## reaction Ru(CH2CHCHCH2)(PhEt)* → Ru(CH2CHCHCH)(PhEt)* + H* on Ru(0001), PhEt: ethylbenzene
r2SCAN+rVV10//rev-vdW-DF2 results
remark: this method puts whole depositions too far uphill
reaction energy relative to isolated adsorbed species, without coadsorbate interactions: -0.87 eV